When a (120) slab of MnSn<sub>3</sub>O<sub>8</sub> (manganese tin oxide) (space group Pmmm) is calculated with r2SCAN+rVV10, the surface energy σ is 1.59 J m-2.
When Ag<sub>8</sub>Ca<sub>3</sub>O<sub>48</sub>PdV<sub>16</sub> (space group P4) is calculated with r2SCANh, the magnetic moment per atom is 0.00 μB/atom.
We ran DFT (r2SCAN) on C<sub>2</sub>GdO<sub>4</sub>Ti<sub>4</sub> (space group Cmc2<sub>1</sub>) (remark: the magnetic order is undecided) and found that its maximum atomic magnetic moment μ<sub>max</sub> is 6.83 μ_B, its volume magnetization μ<sub>0M</sub> is 0.64 T, its absolute spin polarisation at the Fermi level is 4 % and its FM stabilisation energy against the most favourable competing order is 0.0 meV per magnetic atom.
When La<sub>3</sub>Y<sub>2</sub>Al<sub>3</sub>O<sub>12</sub> (lanthanum yttrium aluminum oxide) (space group Ia-3d) is calculated with hybrid DFT (HSE06), the calculated E<sub>g</sub>^dir is 5.04 eV, the density is 5.29 g/cm³ and the E<sub>compound</sub> − E<sub>competing</sub> phases is 32 meV/atom.